DFT results

HfZrS2Se2 (No. 8) / PBE+D3(BJ) / hole mass (harmonic mean over directions) 0.292 m_e
In2Al5AsP6 (Cm) / r²SCAN / energy of formation -0.61 eV per atom
VTaC2 (No. 166) / r²SCAN / density of states within about 0.2 eV of the Fermi level 0.396 states/eV per atom / mean Fermi velocity 5.031 10⁵ m/s
(001) RuNiGe2 surface (No. 4), 14.2 Å thick layer / PBEsol / surface energy 2.19 J/m²
(11-20) WC-type WN surface, 8.6 Å thick layer / r²SCAN / density of states within about 0.2 eV of the Fermi level 0.446 states/eV per atom
3R-CuInO2 / r2SCANh / calculated smallest direct gap 2.182 eV
Pb2HfTiO6 (No. 99), neutral Ti vacancy defect (Vac_Ti), 40-atom simulation cell, with respect to the elemental phases / SevenNet-l3i5 (machine-learned potential) / defect formation energy 11.70 eV
WMoN2 (No. 156) / PBEsol / volume 11.5 Å³ per atom